Computed values

Formula & System & Functional & Remark & E_B(Ru 3d5/2) − E_B(substrate Ru 3d5/2) [eV] & Ru 3d5/2 CLS in the initial-state approximation, relative to the substrate peak [eV] & Core-hole screening contribution to the Ru 3d5/2 BE shift relative to the substrate signal [eV] \\
\hline
pristine RuAl(110) & surface Ru atom (bonded to 6 Al and 4 Ru, and to I of the adsorbate; 0.1 Å above the adsorbate-free surface's top heavy atom; one of 6 alike) beside intact adsorbed HfI4, areal coverage of 1.00 per square nanometer & r²SCAN ΔSCF on r²SCAN+rVV10 geometries & its lab check passed, but had no case like this; partly dissociated, with a bond stretched by over 18% & -0.11 & 0.01 & -0.12 \\